TaMoS$_4$ (#160), Bi dopant on a Ta site (Bi$_{Ta}$), 1 in 4 | r²SCAN+D3(BJ) | lattice constant a 3.316 Å | lattice constant c 36.58 Å | mean distance from the doped site to its 6 nearest neighbours 2.665 Å | change in volume per atom 4.611 %